Calculations on (diisopropylamino)silane adsorbed on a full inhibitor layer of (dimethylamino)trimethylsilane (bound by SiMe3(NMe2) → SiC5H14N* + ½ H2; 1.9 per nm²) on clean (0001) surface of ruthenium (1.57 nm² cell) with optB88-vdW//r2SCAN+rVV10 (remark: not checked against measurements) yield a molecular adsorption energy, E(surface + molecule) − E(surface) − E(molecule) of -0.69 eV.

Calculations on the gas-phase dissociation SiMe2(SMe) → SiMe(SMe) + CH3 with B2GP-PLYP-D3(BJ)//ωB97X-D3(BJ) (remark: not checked against measurements) yield a bond dissociation energy D_0 of 2.13 eV.

With r2SCAN+rVV10 on rescaled r2SCAN geometries, we obtain for C trapped at a vacancy in V (space group Im-3m) (C next to 6 V) (remark: not checked against measurements; run without spin, though r2SCAN would give the crystal moments) a binding energy of interstitial carbon to the vacancy excluding ZPE (positive for attraction) of 0.38 eV and a vacancy trap binding energy for the carbon interstitial (attraction positive, r2SCAN ZPVE included) of 0.38 eV.

Calculations on gaseous SiMe2(NMe2)2⁺ (doublet, cation of: bis(dimethylamino)dimethylsilane) with ωB97X-D3(BJ) yield a central atom–ligand distance d(Si–C) of 1.842 Å, a central atom–ligand distance d(Si–N) of 1.764 Å, a C–Si–C valence angle of 113 degrees, a ∠C–Si–N of 112 degrees and a N–Si–N valence angle of 94 degrees.